Simulation summary

Calculations on seifertite (SiO2) in Pbcn (at 8 GPa) with non-SCC DFTB (tight binding) yield an enthalpy relative to the Pa-3 phase of -320.4 meV atom⁻¹.